Simulation summary

[PBEsol] 4H-SiC in P63mc, #186, boron dopant on a silicon site (B_Si) (site 2 of 2), 1 in every 16 substituted: energy of substitution = 2.4 eV
[LDA] GeSi5 in P2/m, #10, arsenic dopant on a germanium site (As_Ge), 1 in every 4 substituted: energy of substitution = 0.3 eV
[PBEsol] ScTaO4 in Cmmm, #65, hafnium dopant on a tantalum site (Hf_Ta), -3% biaxial strain in the (100) plane ({110} in the parent tetragonal cell), 1/4 doping (remark: doubtful): energy of substitution = 0.6 eV
[LDA] rock-salt ZrN in Fm-3m, S substituting for N, 1 in 16 (remark: doubtful: it includes the strain energy of another functional's geometry): energy of substitution = 2.6 eV
[SevenNet-0 (machine-learned potential)] fluorite-type NiSi2, germanium dopant on a silicon site (Ge_Si), 1 in every 16 substituted: energy of substitution = 0.3 eV
[r²SCAN] Hf3CN2 in P2/m, O substituting for N (site 2 of 3), 1 in 8: energy of substitution = -1.0 eV
[PBEsol] In2Ga3AlSbAs5 in Cm, #8, cadmium dopant on an indium site (Cd_In) (next to 2 As and 2 Sb), 1 in every 6 substituted (remark: doubtful): energy of substitution = 0.2 eV
[PBE] CdAl2O4 in I41/amd, #141, lithium dopant on a cadmium site (Li_Cd), 1 in every 4 substituted: energy of substitution = -0.2 eV
[PET-MAD-S 1.6 (machine-learned potential)] rock-salt SnSe in Fm-3m, #225, gallium dopant on a tin site (Ga_Sn), 1 in every 16 substituted: energy of substitution = 0.2 eV
[r²SCAN] Mo2Pt4NiSi5 in Pm, #6, antimony dopant on a silicon site (Sb_Si) (site 5 of 5), 1 in every 10 substituted: energy of substitution = 0.7 eV
[LAK] ScAlO3 in R32, #155, zinc dopant on an aluminum site (Zn_Al), 1 in every 8 substituted (remark: doubtful: it includes the strain energy of another functional's geometry): energy of substitution = 5.7 eV
[PBE] CaGaN in P4/nmm, Mg substituting for Ca, 1 in 8 (remark: doubtful): energy of substitution = 1.2 eV
[PBEsol] ordered Sn0.1Ge0.9 in R3m, #160, aluminum dopant on a tin site (Al_Sn), 1 in every 4 substituted: energy of substitution = -0.2 eV
[MACE-MPA-0 (machine-learned potential)] Cd2MnS3 in P3m1, #156, selenium dopant on a sulfur site (Se_S) (next to 3 Cd and 1 Mn), 1 in every 12 substituted (remark: not the ground state): energy of substitution = 0.2 eV
[PBE+D3(BJ)] SnGe2O6 in C2/c, #15, bismuth dopant on a tin site (Bi_Sn), 1 in every 4 substituted (remark: doubtful: it includes the strain energy of another functional's geometry): energy of substitution = 2.4 eV
[PBE+D4] CdHgI4 in P-4m2, Te substituting for I (next to 2 Cd), 1 in 16 (remark: doubtful: it includes the strain energy of another functional's geometry): energy of substitution = 1.9 eV